DFT results

1. MgCd3Te4 [Amm2], (124) surface: DFT-r2SCAN surface energy 0.3 J/m2
2. Mg₆SiO₈(100) slab [Fm-3m]: DFT-r2SCAN surface energy 1.0 J/m2
3. CaP2 [Pna21], (110) surface: DFT-r2SCAN (remark: perhaps lowered by a distortion) surface energy 0.4 J/m2
4. HfWTc2 [Fm-3m], (211) surface: DFT-r2SCAN surface energy 3.2 J/m2
5. CaPtGe₂(101) slab [Immm]: DFT-r2SCAN surface energy 1.0 J/m2
6. Mn₃Pd₇(100) slab [C2/m]: DFT-r2SCAN surface energy 1.7 J/m2
7. In₄GeS₄(210) slab [Pa-3]: DFT-r2SCAN surface energy 0.6 J/m2
8. SrBr₂(301) slab [Pnma]: DFT-r2SCAN surface energy 0.2 J/m2